| Compound | Symmetry | Theory | Formation energy per atom [eV/atom] |
|---|---|---|---|
| Ge₆Ir₇Y₄ | Im3̄m | vdW-DF3-opt1 | -0.90 |